When scheelite-type barium tungstate (#88) is calculated with r2SCAN, the isotropic Poisson's ratio is 0.319, the elastic constant C11 is 99.1 GPa, the elastic constant C12 is 57.8 GPa, the elastic constant C13 is 44.5 GPa, the elastic constant C33 is 85.6 GPa and the elastic constant C66 is 36.0 GPa.
We ran r2SCAN on Y-124 (Ba2YCu4O8) (#65) and found that its isotropic Poisson's ratio is 0.312, its elastic constant C11 is 277 GPa, its elastic constant C12 is 77.0 GPa, its elastic constant C13 is 108 GPa, its elastic constant C33 is 193 GPa and its elastic constant C66 is 59.1 GPa.